DFT results

PBEsol predicts that Ba2 Nd7 P6 (R-3m) (remark: 4f levels left out) has a calculated energy band gap of 0.00 eV.
r²SCAN predicts that bismuth orthoniobate (BiNbO4) (P2/c) has a bulk modulus B0 of 132 GPa.
Boltzmann equation in r2SCAN predicts that PbTa2O6 (C2/c) has a ratio of coherence conductivity κc to total lattice thermal conductivity κL at room temperature (BTE with the r2SCAN functional) of 9.33 %, a highest-to-lowest directional ratio of lattice thermal conductivity κl at room temperature obtained by solving the BTE with r2SCAN force constants of 1.74, a lowest principal lattice thermal conductivity at room temperature from the phonon Boltzmann equation with r2SCAN force constants of 2.93 W/m-K, a mean relative phonon linewidth at room temperature (r2SCAN) of 2.1 % and an isotropic average of the lattice thermal conductivity at room temperature at the r2SCAN level of 3.97 W/m-K.
anisotropic Eliashberg theory in r2SCAN gives Nb7 Pb1 Zr2 (R-3m) a Tc (anisotropic Eliashberg, r2SCAN) of 9.2 K.
r²SCAN predicts that Sc6N7 (P-3m1) (element: Sc) has an avg. screening shift (Sc 2p3/2) of 1.06 eV.
r²SCAN predicts that C1 N4 Ta4 (I4/m) has a volume per atom of 11.5 Å3/atom.
Boltzmann equation in r2SCAN gives aluminium arsenate (AlAsO4) (Cmmm) (temperature: 300) an isotropic average of the lattice thermal conductivity at room temperature at the r2SCAN level of 49.0 W/m-K, a lowest principal lattice thermal conductivity at room temperature from the phonon Boltzmann equation with r2SCAN force constants of 25.69 W/m-K, a highest-to-lowest directional ratio of lattice thermal conductivity κl at room temperature obtained by solving the BTE with r2SCAN force constants of 2.70, an average frequency-normalised phonon linewidth at room temperature (Boltzmann transport, r2SCAN) of 0.78 % and a ratio of coherence conductivity κc to total lattice thermal conductivity κL at room temperature (BTE with the r2SCAN functional) of 0.69 %.
r²SCAN predicts that O2 Y2 Zn1 (I4/mmm) has a volume per atom of 18.1 Å3/atom.
r²SCAN gives Mo1 N4 Ti3 (Pm-3m) a volume per atom of 9.6 Å3/atom.
Boltzmann equation in the hybrid HSE06 gives La1 P3 Si1 (Pna2_1) (temperature: 300) a mean phonon thermal conductivity at room temperature from Boltzmann transport with the HSE06 hybrid functional of 5.77 W/m-K, a lattice thermal conductivity along the least conductive direction at room temperature (BTE, HSE06) of 3.00 W/m-K, a highest-to-lowest directional ratio of lattice thermal conductivity κl at room temperature obtained by solving the BTE with HSE06 of 2.93, an average phonon broadening relative to mode frequency at room temperature from the BTE with the HSE06 hybrid functional of 0.92 % and a relative coherence contribution to the lattice thermal conductivity at room temperature (BTE, HSE06) of 3.01 %.
perturbation theory (r2SCAN) predicts that KSrBiTeO6 (P21) (temperature: 300, bands: hse06, carriers: holes, doping: 19) has an electronic dielectric constant supplied to AMSET of 4.5.
r²SCAN gives Co3 Ge1 Si5 (Imm2) a formation energy per atom of -0.31 eV atom⁻¹.
r2SCAN+rVV10 gives chalcopyrite MgSnAs2 a magnetic moment of 0.00 μ_B/atom.
r2SCAN+rVV10, from the Fermi surface gives O4 Ti1 W1 (C2/m) a mean free-carrier plasma frequency ωpl of 0.77 eV.
G₀W₀@r2SCAN, with spin-orbit coupling where it matters, averaged at 300 K, over all directions predicts that Te4 Tl1 Y1 (P4/mcc) has an average electron effective mass me* from G0W0 of 0.43 m_e.
optB86b-vdW predicts that AlS3O9Cl3 (P-3) has a formation energy per atom of -1.39 eV atom⁻¹.
r²SCAN gives a (010) slab of Hf1 N4 Nb4 O8 Ti1 (Pc) a γ_surf of 1.52 J m-2.
Boltzmann equation in PET-MAD, on a structure that the potential relaxed and DFT didn't gives CsCuO (I41/acd) (temperature: 300) a MLIP-BTE ⟨κ_lat⟩ at room temperature of 0.52 W/m-K, a κph at room temperature along the most thermally conductive direction, from the BTE using a machine learning potential (MLP) of 0.66 W/m-K, a lattice thermal conductivity along the least conductive direction at room temperature (BTE, machine-learned potential) of 0.45 W/m-K, a ratio of maximum to minimum directional lattice thermal conductivity at room temperature from the Boltzmann transport equation with a machine learning interatomic potential of 1.48, a mean lattice contribution to the thermal conductivity at room temperature with all elements monoisotopic (Boltzmann equation, machine-learnt potential) of 0.52 W/m-K and a mean ratio of phonon linewidth to phonon frequency at room temperature from the Boltzmann equation with MLIP force constants of 7.82 %.
r²SCAN predicts that Be3 Mg1 Te4 (Pmn2_1) has an ε∞ (r2SCAN) of 6.38.
r2SCAN+rVV10 predicts that I2 La1 Se4 Sr2 Y2 (P3m1) has an energy width ΔE of the transparent range above the lowest plasmon resonance of 0.00 eV, a bandwidth of hyperbolic dispersion of 0.51 eV, a chroma √(a*² + b*²) of 12, a L* of 34, a red–green coordinate a* of 12 and a b* (yellowness/blueness) of 1.
r2SCAN+rVV10 gives Hg1 Mn5 Rb2 Te8 Tl2 (Pba2) (remark: without scattering by spins) a lattice thermal conductivity κa at room temperature from r2SCAN BTE calculations of 0.30 W/m-K, a b-axis κl at room temperature obtained by solving the BTE with the r²SCAN functional of 0.24 W/m-K, a lattice contribution to the c-axis thermal conductivity at room temperature from Boltzmann transport theory at the r2SCAN level of 0.15 W/m-K, a mean κ_lat at room temperature with no phonon–isotope scattering (r2SCAN phonon BTE) of 0.23 W/m-K and a largest eigenvalue of κ_lat (r2SCAN, phonon BTE, T = 300 K) of 0.30 W/m-K.
r²SCAN gives Ca5 Ir3 O12 (P-62m) (remark: only rough, in a semimetal) a ratio of the two largest principal plasma energies (smaller/larger) of 0.03.
r2SCAN+U gives Nd2CuSbO7 (Imma) (temperature: 300) (remark: without scattering by spins) a r2SCAN+U Boltzmann-transport lattice thermal conductivity κl along the highest-κ direction at room temperature of 4.00 W/m-K, a κl,avg (300 K, isotopically pure, BTE, r²SCAN+U) of 3.88 W/m-K, a κph,a (300 K, r2SCAN+U BTE) of 4.00 W/m-K, a lattice contribution to the thermal conductivity along b at room temperature (Peierls–Boltzmann equation, r2SCAN with a Hubbard U correction) of 3.79 W/m-K and a phonon thermal conductivity in the c direction at room temperature from the BTE with r2SCAN+U force constants of 3.74 W/m-K.
r²SCAN gives LaAgOS (P4/nmm) a density of 6.50 g/cm³, an energy relative to the most stable decomposition products of -16 meV/atom and a cohesive energy of 5.37 eV atom⁻¹. As measured, LaAgOS (P4/nmm) has a density of 6.3 g/cm³ (directly measured, not from X-ray cell, measured density).
r²SCAN gives Rb1 S2 Ta1 (P6_3/mmc) a volume per atom of 20.9 Å3/atom.
r2SCAN+U gives the (111) surface of CsCuO(O2) (P21/c) an E_vac − E_VBM of 4.34 eV.
r²SCAN predicts that Be2 F8 K3 Na1 (P-3m1) has a calculated energy band gap of 7.94 eV.
r2SCAN+rVV10, from the optical spectrum gives AgCuCdAlSe4 (I-4) an ωp,intra of 2.34 eV.
HSEsol predicts that zinc-blende gallium(III) antimonide (F-43m) has a formation energy per atom of -0.23 eV atom⁻¹. Experiment gives it a formation enthalpy of -41.8 kJ/mol (298 K).
r²SCAN predicts that a (102) slab of Br5 Si1 Y1 (P2_1/m) has a γ_surf of 0.02 J m-2.
HSEsol predicts that K2 O13 Te1 V4 (P1) has a magnetic moment of 0.00 μ_B/atom.
r²SCAN gives PdVO2 (R-3m) a volume per atom of 11.3 Å3/atom.